HISS + transition-state theory with a kT/h prefactor predicts that an O vacancy in the interfacial region of orthorhombic HfO2(100) on amorphous Al2O3 (0.7 Å into the amorphous Al2O3 from interface 1, total charge +1, reaction: H in the O vacancy → the vacancy + H on a nearby anion) (remark: one path at one site in one model; an end point may not be fully relaxed; not checked against measurements) has a log10 of the zero-point-corrected forward rate per second (at 125 °C) of -36.0 and a log10 of the zero-point-corrected forward rate per second (at 400 °C) of -15.8.